DFT results

a photodiode's simulation (drift-diffusion, with HSE06's gap and carriers and r2SCAN's spectrum) run on tetragonal CdIn2GeN4 in I-42m, no. 121 finished: photodiode 3 dB bandwidth = 66.25 GHz, bandwidth-efficiency product = 60.73 GHz, photocurrent density at saturation = 17796.0 A/cm²
r2SCAN, from the optical spectrum run on monoclinic Cu7Ge3 in C2/m, no. 12 finished: conduction-electron plasma energy = 7.12 eV
r²SCAN run on hexagonal TiS in P-6m2, no. 187 finished: spectrally averaged (400–700 nm) volume-normalised absorption of a small nanosphere in water = 14.6 μm² per μm³
r2SCAN+rVV10 run on tetragonal Cu3SbSe4 in I-42m, no. 121 finished: bulk modulus K = 69 GPa